According to DFT (r2SCAN), Ti₃SiC₂ MAX phase has a surface energy of the most stable facet and termination in the C-rich limit of 2.07 J m-2 and a work function Φ for the most stable facet and termination at the C-rich limit of 4.01 eV.

According to DFT (r2SCAN), a (104) slab of Ti₅Hg₃ (P4/mmm, no. 123) has a work function Φ of 4.37 eV.